Calculated properties

HSE06 hybrid DFT predicts that tetragonal BiGaGe7O18 (space group P-421m) has an assured density-of-states mass of the electrons in HSE06 of 0.63 mₑ and a least vertical distance from the electrons' band to the next, near its edge, in HSE06, up to 5 eV of 2.19 eV.